Formula & Space group & Case & Method & Result \\
\hline
Li₂Ca₂PAs & P-6m2 & - & HLE16 & average electron effective mass 0.59 mₑ \\
Ta₂V₄C₃N₃ & P3m1 & with the lattice vectors of Ta₂Nb₄C₃N₃ & r2SCAN meta-GGA & electronic density of states near the Fermi level (within about 0.4 eV) 0.597 states/eV per atom \\